Simulation summary

ordered MgSn<sub>0.5</sub>Si<sub>0.5</sub>N<sub>2</sub> (I-42m, no. 121) was studied in PBEsol, where its heat of formation equals -0.78 eV/atom. Within HSE06, AlFe<sub>14</sub>Sn (Cmmm, no. 65) (remark: doubtful) is found to have a heat of formation of -0.03 eV/atom. Na<sub>2</sub>Se<sub>4</sub>SnZn (I-42m, no. 121) was studied in SevenNet-0 (machine-learned potential), where its heat of formation equals -0.75 eV/atom. ordered RuMoSi<sub>1.5</sub>Ge<sub>0.5</sub> (P4mm, no. 99) was studied in vdW-DF-cx (remark: doubtful: it includes the strain energy of another functional's geometry), where its heat of formation equals -0.28 eV/atom. Within r2SCAN, Li<sub>2</sub>ScTe<sub>4</sub>Y (Imma, no. 74) is found to have a heat of formation of -1.47 eV/atom. AlB<sub>4</sub>N<sub>3</sub>P<sub>2</sub> (R3m, no. 160) was studied in PET-MAD-S 1.6 (machine-learned potential), where its heat of formation equals -0.62 eV/atom. Within LDA, Li<sub>2</sub>O<sub>2</sub>Sr (I4<sub>1</sub>/amd, no. 141) (remark: doubtful: it includes the strain energy of another functional's geometry) is found to have a heat of formation of -2.31 eV/atom. HfPt<sub>7</sub> (I4/mmm, no. 139) was studied in LAK (remark: doubtful: it includes the strain energy of another functional's geometry), where its heat of formation equals -0.58 eV/atom. CrF<sub>6</sub>Ni (R-3, no. 148) was studied in HSE06 (remark: doubtful: it includes the strain energy of another functional's geometry), where its heat of formation equals -2.55 eV/atom. Cd<sub>2</sub>MgS<sub>6</sub>Zn<sub>3</sub> (Pm, no. 6) was studied in PBEsol, where its heat of formation equals -0.82 eV/atom. Within HSE06, In<sub>3</sub>Ni<sub>4</sub>Sn<sub>3</sub> (P2/c, no. 13) is found to have a heat of formation of -0.19 eV/atom. ordered Sn<sub>0.2</sub>Ge<sub>0.8</sub>Se (Immm, no. 71) was studied in WC (remark: doubtful: it includes the strain energy of another functional's geometry), where its heat of formation equals -0.32 eV/atom. Within r2SCAN, Bi<sub>2</sub>SnZn (Pmmn, no. 59) is found to have a heat of formation of 0.19 eV/atom. Within r2SCAN, Ta6NiPt (Pm-3) is found to have a heat of formation of -0.27 eV/atom. Ag<sub>2</sub>Cu<sub>3</sub>FeSn<sub>6</sub> (P3m1, no. 156) was studied in PBEsol, where its heat of formation equals 0.00 eV/atom. Cs2SnF6 (Fm-3m) was studied in PBEsol, where its heat of formation equals -2.78 eV/atom.